[r²SCAN] symmetric Σ9 (221)[1-10] tilt boundary with W-for-Ni substitution in NiAl (CsCl prototype), 4.06 solute atoms per nm² (remark: a lower structure may exist): shortest W-Ni distance = 2.53 Å, shortest W-Al distance = 2.59 Å, Bader charge of the W solute = -2.26 e, expansion normal to the boundary, relative to the clean one = 0.21 Å
[r²SCAN+rVV10//rev-vdW-DF2] the reaction AlH3(N(CH3)3)* → AlH2(N(CH3)3)* + H* on Al/Rh-terminated RhAl(110) precovered with 15.8 Rh per nm², 1.01 nm² cell (remark: the same calculation in rev-vdW-DF2 missed its lab check on clean surfaces' barriers; the clean surface's value is doubtful): energy of the transition state less that on the clean surface, both relative to the gas = -0.67 eV
[PBEsol on HSE06 geometries] α-quartz silica (space group P3_221, trigonal), Sn_Si-S_O associate, charge +3, spin 1/2, about C1 symmetry, nucleus: Sn with 3 O at 1.91 to 2.24 Å and 1 Si at 2.62 Å, part of the defect, 3.54 Å from the atom with the most spin: net spin on the atom (in its Voronoi cell) = 0.002 electrons
[rev-vdW-DF2] CH adsorbed on Ir(111) with an N precoverage of 3.9 nm⁻², 1.03 nm² cell: net Bader charge on the adsorbate = -0.28 e, work function change on adsorption = -0.21 eV, highest harmonic wavenumber of the adsorbate = 3030 cm-1
[HSE06] O vacancy with added F near the SiO2/Si(001) interface (model 3), 5.6 Å into the amorphous SiO2 from interface 1 (remark: one site in one model; this method missed its lab check): isotropic Si-29 hyperfine coupling of the atom with the most spin (charge state 0) = -1344.7 MHz
[r²SCAN + harmonic transition-state theory] TiC (space group Fm-3m), O migration by the interstitial mechanism, at rest O takes a site of C and pushes that atom out, under 1 bar of O2, as if the solution stayed dilute and no compound formed (remark: not checked against measurements; a lower path may have been missed; beyond the dilute limit, so only a formal value): log10 of the permeability in atoms/(m s) (100 °C) = -25.5, log10 of the permeability in atoms/(m s) (400 °C) = -6.4, log10 of the permeability in atoms/(m s) (800 °C) = 2.5
[HSE06-D3(BJ)//r²SCAN+rVV10] a-HfO2 slab with a surface OH concentration of 6.7 per nm², reaction O-TiCl3* + H2O → O-TiCl2(OH)* + HCl (co-reactant's ligand exchange; following O-H* + TiCl4 → O-TiCl3* + HCl; the grafted Ti is bonded to one O and one OH of the surface), 1.19 nm² cell (remark: r2SCAN+rVV10 missed its lab check on barriers; one patch of a glass that a learned potential made): activation barrier (from the adsorbed state) = 0.47 eV, transition-state energy (relative to the separated reactants) = -0.12 eV, reverse barrier (from the adsorbed products) = 0.39 eV, overall barrier (largest rise from any state to a later one, desorption included) = 0.66 eV
[r²SCAN on HSE06 geometries] monoclinic zirconia (space group P2_1/c, monoclinic), F_O-Cl_O associate, charge +1, spin 1/2, on the O site with 3 Zr at a mean 2.09 Å and the O site with 3 Zr at a mean 2.09 Å, about C1 symmetry, nucleus: Zr with 7 O at 2.05 to 2.26 Å, 3.23 Å from the atom with the most spin (remark: hardly checked against measurements for such a metal; the orbital term is left out, and may be large; the isotropic part lacks core polarization; in a test radical the isotropic part was over 25% off the all-electron value): axial ⁹¹Zr hyperfine coupling b (A∥ = a + 2b) = -0.95 MHz
[r²SCAN on HSE06 geometries] zircon (ZrSiO4), V_O-F_O associate, charge -2, spin 1/2, about Cs symmetry, nucleus: Zr with 6 O at 2.11 to 2.33 Å and 1 F at 2.26 Å, 3.38 Å from the atom with the most spin (remark: hardly checked against measurements for such a metal; the orbital term is left out, and may be large; the isotropic part lacks core polarization; in a test radical the isotropic part was over 25% off the all-electron value): axial ⁹¹Zr hyperfine coupling b (A∥ = a + 2b) = 1.01 MHz
[r²SCAN-D4//ωB97X-D3(BJ)] gas-phase dissociation PtMe2(PMe3) → PtMe(PMe3) + CH3 (remark: not checked against measurements): bond dissociation energy at 0 K = 2.48 eV
[r²SCAN+rVV10] clean (0001) surface of cobalt, F atom (in F4W; bonded to W, and to Co of the surface; one of 2 alike) of the adsorbed product of the step WF5* → WF4* + F* (earlier: WF6 dissociates at its bond to F), coverage 1.19 per nm² (remark: the product may have lower forms): bond length F-W = 1.91 Å, bond length F-Co (to the surface) = 2.21 Å, height above the adsorbate-free surface's top heavy atom = 2.3 Å
[rev-vdW-DF2//r²SCAN+rVV10] fluorinated α-Al2O3(0001), θ(F) = 10.2 nm⁻², ligand transfer F* + SiHCl(CH3)2 → H* + SiFCl(CH3)2, which hands H to a top Al atom (originally bonded to 2 O and 2 F), 1.37 nm² cell (remark: not checked against measurements; the starting site has a lower form): energy of the most strongly bound state found (relative to the separated reactants) = -0.51 eV, reaction energy (from the most strongly bound state found to the separated products) = 0.73 eV